Within MACE-MPA-0+D3(BJ) (machine-learned potential), Zr2SnGeO8 in I-42m is found to have an elastic tensor component C44 of 47.62 GPa, a highest Γ-point phonon frequency of the simulation cell of 712.9 1/cm, a ν_VRH of 0.347, a polycrystalline longitudinal sound velocity of 7.083 km s⁻¹, a transverse wave speed cT in a polycrystalline solid of 3.427 km s⁻¹ and a Debye temperature ΘD from the average sound velocity of 514.2 K.
Within SevenNet-l3i5 (machine-learned potential), In₃PSb₂ in P3m1 is found to have an elastic tensor component C44 of 14.27 GPa, a ν_VRH of 0.329 and a HV (empirical estimate) of 2.438 GPa.